First-principles data

At the GGA-PBE level, PrCr2Si2C in P4/mmm shows a bulk modulus K of 144 GPa.

According to r²SCAN, Nb2NH in P63/mmc has a bulk modulus K of 259 GPa.

According to r²SCAN, rhombohedral K2Sn2O3 has a bulk modulus K of 33 GPa.

According to r²SCAN, MoRe4Ni3 in Amm2 has a bulk modulus K of 315 GPa.

At the r²SCAN level, Co1 Cu1 Ga3 in P4mm shows a bulk modulus K of 122 GPa.

At the r²SCAN level, C1 Fe1 Li2 in P6/mmm shows a bulk modulus K of 66 GPa.

According to r²SCAN, Al1 Ca3 N3 in C2/m has a bulk modulus K of 102 GPa.

According to r²SCAN, B2 In1 Ti2 in P-6m2 has a bulk modulus K of 156 GPa.

According to r²SCAN+rVV10, I1 Na6 S1 Sb1 in F-43m has a bulk modulus K of 16 GPa.

According to r²SCAN+U, Co1 O14 Pa4 Tm2 in C2/m has a bulk modulus K of 213 GPa.

At the GGA-PBE level, TbMg2 Laves phase shows a bulk modulus K of 42 GPa.

At the r²SCAN+rVV10 level, B3 Na2 O1 in Cmcm shows a bulk modulus K of 77 GPa.

At the r²SCAN level, B1 Ga1 Mo1 in Cmcm shows a bulk modulus K of 226 GPa.

At the r²SCAN level, Mg1 Pd2 in Immm shows a bulk modulus K of 127 GPa.

At the r²SCAN+rVV10 level, Hg3 Mg1 Se4 in I-42m shows a bulk modulus K of 52 GPa.

According to GGA-PBE, marcasite-type iron diphosphide in Pnnm has a bulk modulus K of 181 GPa.